First-principles data

With PBEsol, we obtain for Ni on the Co site (NiCo) (site 3 of 3) in Sn2Co3Ti2 in R3m (site fraction 1/12) a near-Fermi-level density of states (DOS, window half-width ≈ 0.4 eV) of 0.576 states/eV per atom, a spin polarisation of the electronic states near the Fermi level of 30.57 %, a M_tot per cell of 4.868 μ_B and a maximum atom-resolved spin moment of 0.721 μ_B.
With r2SCAN, we obtain for GaZn3La4 (11-20) in R-3m (10.4 Å thick film) a calculated VBM–CBM gap of 0.00 eV.
With vdW-DF3-opt1, we obtain for a neutral Zn vacancy (VZn) (6-fold site) in Zn2Ca in P63/mmc (in the zinc-rich limit, using a cell of 36 atoms) (remark: doubtful: it includes the strain energy of another functional's geometry) a defect formation enthalpy ΔHf of 1.52 eV.
With HSE06, we obtain for LuLi2KSb2 (11-20) in P-3m1 (11.5 Å thick film) a mean NN distance of 2.876 Å, a slab thickness d between the centres of the outermost atoms of 9.913 Å and a min. internuclear distance of 2.667 Å.
With PBEsol, we obtain for NiRh3 in Fmmm (remark: doubtful: it relaxed to a cell whose proportions differ from the given one's by over 8%) a mean atomic volume of 12.8 Å3/atom.
With r2SCAN, we obtain for CuSbS in Pnma (remark: doubtful: the gap is so narrow that the bands may be crossed or inverted) a calculated lowest direct bandgap of 0.038 eV.
With r2SCAN+SOC, we obtain for Zn4Au3Mg in C2/m (remark: doubtful: it includes the strain energy of another functional's geometry) an E_form of -0.28 eV atom⁻¹.
With PBEsol, we obtain for Rb on the Ba site (RbBa) in PbBa2B6O12 in R-3 (site fraction 1/4) a substitution energy E_sub of 4.09 eV.
Calculations on Bi on the Si site (BiSi) in Pd13Si2 in P-1 (site fraction 1/4) with r2SCAN+SOC (remark: doubtful: it includes the strain energy of another functional's geometry) yield a substitution energy E_sub of 1.80 eV.
With r2SCAN+D3(BJ), we obtain for a neutral Te vacancy (VTe) (site 2 of 3) in a sheet of Sb6STe8 (supercell size: 30 atoms) (remark: doubtful) an electron affinity of 4.37 eV.
With r2SCAN+D3(BJ), we obtain for In2IrO6 (001) in P42/mnm (9.8 Å thick film) an electron affinity of 4.68 eV.
With r2SCAN-L, we obtain for W on the Bi site (WBi) (site 1 of 2) in Bi4InTe7 in P-3m1 (25% W substitution) a near-Fermi-level density of states (DOS, window half-width ≈ 0.4 eV) of 0.449 states/eV per atom.
Calculations on AgCoY2 (110) in P4/mmm (4.7 Å thick film) with LDA+SOC yield a near-Fermi-level density of states (DOS, window half-width ≈ 0.2 eV) of 1.260 states/eV per atom, a maximum atom-resolved spin moment of 0.235 μ_B and a maximum magnitude of the site-projected orbital moment of 0.018 μ_B.
Calculations on ScHfCo2 in P4/mmm with MS1 yield a near-Fermi-level density of states (DOS, window half-width ≈ 0.2 eV) of 0.396 states/eV per atom, an average electron speed at the Fermi level of 5.708 10⁵ m/s, a spin polarisation of the electronic states near the Fermi level of 45.19 % and a maximum atom-resolved spin moment of 1.219 μ_B.
With r2SCAN, we obtain for AuPdMg3 (110) in Cmcm (9.0 Å thick film) a mean NN distance of 2.684 Å, a slab thickness d between the centres of the outermost atoms of 8.419 Å and a min. internuclear distance of 2.569 Å.
With r2SCAN, we obtain for Na substituting for Zr in Hf2ZrIrAu2Al3 in Amm2 (1 in 4) a near-Fermi-level density of states (DOS, window half-width ≈ 0.4 eV) of 0.491 states/eV per atom.